crystal & system & method & remark & result \\
\hline
pristine Ru(0001) & reaction HfCl4 → HfCl3* + Cl* at a full inhibitor layer of p-toluidine (bound by toluidine → C7H8N* + ½ H2; 1.9 per nm²), 1.57 nm² surface unit cell & r2SCAN+rVV10 & an unconfirmed saddle; the inhibitors move aside, over an unknown barrier & reacting Hf-Cl distance at the transition state 3.22 Å; reacting Hf-Ru distance at the transition state 2.75 Å; reacting Cl-Ru distance at the transition state 2.47 Å \\
pristine Cu(111) & reaction HfCl4 → HfCl3* + Cl* at a full inhibitor layer of diethyl disulfide (bound by Et2S2 → 2 C2H5S*; 2.7 per nm²), less one molecule per cell,, 1.48 nm² surface unit cell & r2SCAN+rVV10 & the inhibitors move aside, over an unknown barrier; the reference layer relaxed to a lower form & reacting Hf-Cl distance at the transition state 3.36 Å; reacting Hf-Cu distance at the transition state 3.01 Å; reacting Cl-Cu distance at the transition state 2.30 Å \\
bare Ir(111) & reaction HfCl4 → HfCl3* + Cl* at a full inhibitor layer of butanethiol (bound by BuSH → C4H9S* + ½ H2; 5.7 per nm²), less one molecule per cell,, 1.59 nm² cell & r2SCAN+rVV10 & - & reacting Hf-Cl distance at the transition state 3.81 Å; reacting Hf-Ir distance at the transition state 2.88 Å; reacting Cl-Ir distance at the transition state 2.36 Å \\